Calculated properties

At the r2SCAN+SOC level, electrons in Na2SnTeO6 (P21/c) shows a thermoelectric power at 300 K and a carrier density of 1e+18 cm⁻³ of -401 uV/K, a thermoelectric power at 300 K and a carrier density of 1e+19 cm⁻³ of -210 uV/K and a thermoelectric power at 300 K and a carrier density of 1e+20 cm⁻³ of -68 uV/K. At the r2SCAN+SOC level, electrons in Ba2Ag2TeSF2 (P4mm, No. 99) shows a thermoelectric power at 300 K and a carrier density of 1e+18 cm⁻³ of -366 uV/K, a thermoelectric power at 300 K and a carrier density of 1e+19 cm⁻³ of -180 uV/K and a thermoelectric power at 300 K and a carrier density of 1e+20 cm⁻³ of -54 uV/K. At the HSE06+SOC level, electrons in CuTaO3 (Pnma, No. 62) shows a thermoelectric power at 300 K and a carrier density of 1e+18 cm⁻³ of -558 uV/K, a thermoelectric power at 300 K and a carrier density of 1e+19 cm⁻³ of -369 uV/K, a thermoelectric power at 300 K and a carrier density of 1e+20 cm⁻³ of -219 uV/K and a thermoelectric power at 300 K and a carrier density of 1e+21 cm⁻³ of -85 uV/K. At the HSE06+SOC level, electrons in Ag3BiCd2O6 (C2/m) shows a thermoelectric power at 300 K and a carrier density of 1e+18 cm⁻³ of -347 uV/K, a thermoelectric power at 300 K and a carrier density of 1e+19 cm⁻³ of -161 uV/K and a thermoelectric power at 300 K and a carrier density of 1e+20 cm⁻³ of -48 uV/K. According to r2SCAN+SOC, holes in NH4In(HPO3)2 (P63mc, No. 186) has a thermoelectric power at 300 K and a carrier density of 1e+18 cm⁻³ of 643 uV/K, a thermoelectric power at 300 K and a carrier density of 1e+19 cm⁻³ of 445 uV/K, a thermoelectric power at 300 K and a carrier density of 1e+20 cm⁻³ of 247 uV/K and a thermoelectric power at 300 K and a carrier density of 1e+21 cm⁻³ of 65 uV/K. According to HSE06+SOC, electrons in SrHf(AsO4)2 (C2/m) has a thermoelectric power at 300 K and a carrier density of 1e+18 cm⁻³ of -530 uV/K, a thermoelectric power at 300 K and a carrier density of 1e+19 cm⁻³ of -336 uV/K, a thermoelectric power at 300 K and a carrier density of 1e+20 cm⁻³ of -162 uV/K and a thermoelectric power at 300 K and a carrier density of 1e+21 cm⁻³ of -37 uV/K. At the r2SCAN+SOC level, holes in BiOS (I4/mmm) (remark: The undoped crystal's own electrons and holes change the coefficient by 10 μV/K or more up to 10¹⁹ per cm³ at 600 K and up to 10²⁰ at 900 K, and the second set's often at heavier doping and lower temperature too. Those values hang on the gap, and on giving electrons and holes the same relaxation time. r2SCAN usually makes a gap too narrow. HSE06 gives these bands a gap of 0.92 eV) shows a thermoelectric power at 300 K and a carrier density of 1e+18 cm⁻³ of 667 uV/K, a thermoelectric power at 300 K and a carrier density of 1e+19 cm⁻³ of 469 uV/K, a thermoelectric power at 300 K and a carrier density of 1e+20 cm⁻³ of 273 uV/K and a thermoelectric power at 300 K and a carrier density of 1e+21 cm⁻³ of 92 uV/K. According to r2SCAN+SOC, holes in CuAlZrS4 (Imma) (remark: The undoped crystal's own electrons and holes change the coefficient by 10 μV/K or more up to 10¹⁸ per cm³ at 300 K, up to 10¹⁹ at 600 K and up to 10²⁰ at 900 K, and the second set's often at heavier doping and lower temperature too. Those values, of which some even have their sign reversed, hang on the gap, and on giving electrons and holes the same relaxation time. r2SCAN usually makes a gap too narrow. HSE06 gives these bands a gap of 0.86 eV) has a thermoelectric power at 300 K and a carrier density of 1e+18 cm⁻³ of 465 uV/K, a thermoelectric power at 300 K and a carrier density of 1e+19 cm⁻³ of 355 uV/K, a thermoelectric power at 300 K and a carrier density of 1e+20 cm⁻³ of 187 uV/K and a thermoelectric power at 300 K and a carrier density of 1e+21 cm⁻³ of 55 uV/K. At the r2SCAN+SOC level, electrons in BaSc2Si3O10 (P21/m, No. 11) (remark: The electrons are so heavy that they may hop rather than move in bands, which the calculation assumes) shows a thermoelectric power at 300 K and a carrier density of 1e+18 cm⁻³ of -808 uV/K, a thermoelectric power at 300 K and a carrier density of 1e+19 cm⁻³ of -609 uV/K, a thermoelectric power at 300 K and a carrier density of 1e+20 cm⁻³ of -411 uV/K and a thermoelectric power at 300 K and a carrier density of 1e+21 cm⁻³ of -212 uV/K. According to HSE06+SOC, holes in Mg3Al2N4 (C2/c, No. 15) has a thermoelectric power at 300 K and a carrier density of 1e+18 cm⁻³ of 658 uV/K, a thermoelectric power at 300 K and a carrier density of 1e+19 cm⁻³ of 460 uV/K, a thermoelectric power at 300 K and a carrier density of 1e+20 cm⁻³ of 263 uV/K and a thermoelectric power at 300 K and a carrier density of 1e+21 cm⁻³ of 91 uV/K. At the HSE06+SOC level, holes in LaAuO3 (Pbcm, No. 57) shows a thermoelectric power at 300 K and a carrier density of 1e+18 cm⁻³ of 683 uV/K, a thermoelectric power at 300 K and a carrier density of 1e+19 cm⁻³ of 485 uV/K, a thermoelectric power at 300 K and a carrier density of 1e+20 cm⁻³ of 291 uV/K and a thermoelectric power at 300 K and a carrier density of 1e+21 cm⁻³ of 120 uV/K. According to r2SCAN+SOC, holes in arsenopyrite-type RuSbTe (remark: The undoped crystal's own electrons and holes change the coefficient by 10 μV/K or more up to 10¹⁸ per cm³ at 600 K and up to 10¹⁹ at 900 K, and the second set's often at heavier doping and lower temperature too. Those values hang on the gap, and on giving electrons and holes the same relaxation time. r2SCAN usually makes a gap too narrow. HSE06 gives these bands a gap of 1.05 eV) has a thermoelectric power at 300 K and a carrier density of 1e+18 cm⁻³ of 546 uV/K, a thermoelectric power at 300 K and a carrier density of 1e+19 cm⁻³ of 349 uV/K, a thermoelectric power at 300 K and a carrier density of 1e+20 cm⁻³ of 162 uV/K and a thermoelectric power at 300 K and a carrier density of 1e+21 cm⁻³ of 65 uV/K. At the r2SCAN+SOC level, electrons in Mg3Sb2 (P-3m1) (remark: The undoped crystal's own electrons and holes change the coefficient by 10 μV/K or more up to 10¹⁸ per cm³ at 600 K and up to 10¹⁹ at 900 K, and the second set's often at heavier doping and lower temperature too. Those values hang on the gap, and on giving electrons and holes the same relaxation time. r2SCAN usually makes a gap too narrow. HSE06 gives these bands a gap of 0.48 eV) shows a thermoelectric power at 300 K and a carrier density of 1e+18 cm⁻³ of -497 uV/K, a thermoelectric power at 300 K and a carrier density of 1e+19 cm⁻³ of -302 uV/K, a thermoelectric power at 300 K and a carrier density of 1e+20 cm⁻³ of -128 uV/K and a thermoelectric power at 300 K and a carrier density of 1e+21 cm⁻³ of -41 uV/K. At the r2SCAN+SOC level, holes in TlTmSe2 (R-3m, No. 166) shows a thermoelectric power at 300 K and a carrier density of 1e+18 cm⁻³ of 339 uV/K, a thermoelectric power at 300 K and a carrier density of 1e+19 cm⁻³ of 157 uV/K and a thermoelectric power at 300 K and a carrier density of 1e+20 cm⁻³ of 46 uV/K. At the r2SCAN+SOC level, holes in Pt3In7 (Im-3m) (remark: The undoped crystal's own electrons and holes change the coefficient by 10 μV/K or more up to 10²¹ per cm³ at 300 K, up to 10²¹ at 600 K and up to 10²¹ at 900 K, and the second set's often at heavier doping and lower temperature too. Those values, of which some even have their sign reversed, hang on the overlap, and on giving electrons and holes the same relaxation time. HSE06 gives these bands no gap) shows a thermoelectric power at 300 K and a carrier density of 1e+18 cm⁻³ of 0 uV/K, a thermoelectric power at 300 K and a carrier density of 1e+19 cm⁻³ of 0 uV/K, a thermoelectric power at 300 K and a carrier density of 1e+20 cm⁻³ of 0 uV/K and a thermoelectric power at 300 K and a carrier density of 1e+21 cm⁻³ of -5 uV/K. At the r2SCAN+SOC level, electrons in SnSiP3 (Pnma, No. 62) (remark: The undoped crystal's own electrons and holes change the coefficient by 10 μV/K or more up to 10²¹ per cm³ at 300 K, up to 10²¹ at 600 K and up to 10²¹ at 900 K, and the second set's often at heavier doping and lower temperature too. Those values hang on the overlap, and on giving electrons and holes the same relaxation time. r2SCAN can close a real gap. HSE06 gives these bands no gap) shows a thermoelectric power at 300 K and a carrier density of 1e+18 cm⁻³ of -1 uV/K, a thermoelectric power at 300 K and a carrier density of 1e+19 cm⁻³ of -1 uV/K, a thermoelectric power at 300 K and a carrier density of 1e+20 cm⁻³ of -1 uV/K and a thermoelectric power at 300 K and a carrier density of 1e+21 cm⁻³ of -1 uV/K.